GaZn<sub>2</sub>PN<sub>4</sub> in I-4, No. 82, antisite N on the Zn sublattice, 2a site (0, 0, 0), in equilibrium with the host's decomposition products by r2SCAN with HSE06 band edges (remark: further charges may be stable) → formation energy with Fermi level in mid gap 7.79 eV
InCd<sub>2</sub>AgS<sub>4</sub> in I-42m, No. 121, vacancy on the In sublattice by r2SCAN+rVV10 with HSE06 band edges (remark: further charges may be stable) → transition level above valence band (0/-1) 0.94 eV, transition level below conduction band (0/-1) 0.82 eV, transition level above valence band (-1/-2) 1.47 eV, transition level below conduction band (-1/-2) 0.29 eV, transition level above valence band (-2/-3) 1.60 eV, transition level below conduction band (-2/-3) 0.16 eV
HfS<sub>2</sub> in R-3m, No. 166, vacancy on the S sublattice, in the growth environment that most promotes this defect by r2SCAN+rVV10 with HSE06 band edges (remark: further charges may be stable) → formation energy with Fermi level in mid gap 0.83 eV
hafnon (HfSiO<sub>4</sub>), Si–Si complex (Si<sub>Hf</sub>–Si<sub>Hf</sub>) by PBE0 (remark: Si_Hf–Si_Hf(+4) may not be converged; the host may rearrange around Si_Hf(+2)) → binding energy (positive if they attract) (Si_Hf(+2) + Si_Hf(+2) → Si_Hf–Si_Hf(+4)) 1.31 eV
BaSbO<sub>2</sub>Cl in Cmcm, No. 63, vacancy on the O sublattice, in the growth environment that most promotes this defect by r2SCAN with HSE06 band edges (remark: further charges may be stable) → formation energy with Fermi level in mid gap 1.67 eV
MoInO<sub>4</sub> in P2<sub>1</sub>/c, No. 14 by r2SCAN+U → volume 12.0 Å³ per atom
Lu3Ga5O12 in Ia-3d, O vacancy, in the growth that favours it most by r2SCAN with HSE06 band edges (remark: further charges may be stable) → formation energy with Fermi level at valence band top (charge +2) -4.34 eV, formation energy with Fermi level at valence band top (charge +1) -1.65 eV, formation energy with Fermi level at valence band top (charge 0) 1.26 eV
ordered W<sub>0.5</sub>Mo<sub>0.5</sub>S<sub>2</sub> in Cmm2, No. 35, Mo self-interstitial by r2SCAN+rVV10 with HSE06 band edges → emission width at 300 K (hole capture at charge 0) 0.19 eV
Pb6B10O21 in P-1, F on O's site, site 2i at 0.45 0.78 0.47 by r2SCAN with HSE06 band edges → zero phonon line (hole capture at charge 0) 3.12 eV, relaxation energy (hole capture at charge 0) 1.24 eV, mean phonon energy (hole capture at charge 0) 45 meV, classical barrier to nonradiative capture (hole capture at charge 0) 0.72 eV, emission peak if radiative (hole capture at charge 0) 1.89 eV, emission width at 300 K (hole capture at charge 0) 0.66 eV
PdO<sub>2</sub> (110) in Pnnm, No. 58, terminated by O over O and 2 Pd by r²SCAN → surface energy 1.23 J/m²
BaTi<sub>4</sub>P<sub>6</sub>O<sub>24</sub> (10-11) in R-3, No. 148, terminated by O over O, PO<sub>2</sub> and Ti by r²SCAN → outer atoms move out from slab middle (O) 0.10 Å
In<sub>2</sub>MoO<sub>10</sub>Te<sub>2</sub> in P2<sub>1</sub>/c, No. 14, vacancy on the O sublattice, 4e site (0.39, 0.58, 1.0) by DD-RSH-CAM (remark: further charges may be stable) → transition level above valence band (+2/+1) 2.53 eV, transition level below conduction band (+2/+1) 2.26 eV